Simulation summary

Q: What does r²SCAN give for Y6CoGa2 [P-62m]?
A: The states at the Fermi level is 0.86 per eV per atom.

Task: estimate the r²SCAN result for NbRuRhZn [F-43m].
Answer: states at the Fermi level 0.099 per eV per atom

Q: What does r²SCAN give for TiNb2Ga [P4/mmm]?
A: The states at the Fermi level is 0.99 per eV per atom.

Q: What does r²SCAN give for Tl3AgMn2Se6 [C2/m]?
A: The states at the Fermi level is 0.45 per eV per atom.

Task: estimate the r²SCAN+rVV10 result for Ba5H4S2 [R-3m].
Answer: states at the Fermi level 0.36 per eV per atom

Task: estimate the r²SCAN result for La2Ir5Ge4 [Fmmm].
Answer: states at the Fermi level 0.43 per eV per atom

Q: What does r²SCAN give for NiCu3 [Cmmm]?
A: The states at the Fermi level is 0.47 per eV per atom.

Q: What does r²SCAN give for TiWMoCr [F-43m]?
A: The states at the Fermi level is 0.79 per eV per atom.

Q: What does r²SCAN give for BaMg6Ge2 [P4/mmm]?
A: The states at the Fermi level is 0.25 per eV per atom.

Q: What does r²SCAN give for Ca3Ag9Ga2 [Immm]?
A: The states at the Fermi level is 0.35 per eV per atom.

Q: What does r²SCAN give for ScPdCuIn [F-43m]?
A: The states at the Fermi level is 0.51 per eV per atom.

Q: What does r²SCAN give for Sc2Ni2Ga [Cmmm]?
A: The states at the Fermi level is 0.56 per eV per atom.

Task: estimate the r²SCAN result for CaInGa [C2/m].
Answer: states at the Fermi level 0.37 per eV per atom

Task: estimate the r²SCAN result for La6PtAu5 [Immm].
Answer: states at the Fermi level 0.79 per eV per atom

Q: What does r²SCAN give for Cr3CoPd12 [P4/mmm]?
A: The states at the Fermi level is 1.35 per eV per atom.

Task: estimate the r²SCAN result for ScNiRhSi2 [I-4m2].
Answer: states at the Fermi level 0.56 per eV per atom

Task: estimate the r²SCAN result for Mn3Rh4Al [Pmmm].
Answer: states at the Fermi level 0.47 per eV per atom

Task: estimate the r²SCAN result for La8Ag2In [C2/m].
Answer: states at the Fermi level 1.10 per eV per atom

Q: What does r²SCAN give for PtAgZn2 [Pmmm]?
A: The states at the Fermi level is 0.28 per eV per atom.

Q: What does r²SCAN give for Sc4AuGeC2 [P-6m2]?
A: The states at the Fermi level is 0.33 per eV per atom.

Task: estimate the r²SCAN result for Sr5Ru2N6 [C2/c].
Answer: states at the Fermi level 0.43 per eV per atom

Task: estimate the r²SCAN result for Rh2MnIn [P4/mmm].
Answer: states at the Fermi level 0.38 per eV per atom

Q: What does r²SCAN give for SrPdCuSb2 [I-4m2]?
A: The states at the Fermi level is 0.25 per eV per atom.

Task: estimate the r²SCAN result for Ti4PtIn [C2/m].
Answer: states at the Fermi level 0.66 per eV per atom